Computed values

- ($\bar{1}$11) facet of monoclinic HfO$_{2}$ bearing 2.3 terminal and 6.9 bridging chlorine atoms per square nanometer, reaction Ru(tmm)(CO)3 → Ru(tmm)(CO)2* + CO (Ru(tmm)(CO)3 = tricarbonyl(trimethylenemethane)ruthenium), 1.31 nm² supercell: r2SCAN+rVV10 (remark: not checked against measurements; includes the strain of a crowded layer) reaction energy with the products still adsorbed, referenced to the separated reactants 0.97 eV, reaction energy to the fully separated products, referenced to the separated reactants 1.17 eV, product desorption energy 0.20 eV